Simulation summary

At the r²SCAN level, the B-decorated Σ9 (114)[1-10] symmetric tilt grain boundary in bcc Mo (interstitial site, solute coverage 2.37 atoms/nm²) shows a closest B-Mo approach of 2.25 Å, a net atomic charge of the B solute from Bader analysis of -1.12 e and an expansion normal to the boundary relative to the clean boundary of 0.12 Å.